Computed values

Calculations on the (01-12) surface of Ba3CaRuO6 (space group #167) (terminated by a half-occupied layer of BaCa, with O beneath) with r²SCAN yield a surface energy of 1.16 J/m2.